| Formula | System | Functional | new H-C bond length in the product [Å] |
|---|---|---|---|
| otherwise H-covered diamond(111) | reaction NH2* → NH* + H* (decomposition of an adsorbed fragment; the group's H moves to a surface C atom that is two bonds from its site) at two neighbouring top atoms (C-NH2 and bare C), 0.88 nm² cell | r2SCAN+rVV10 | 1.11 |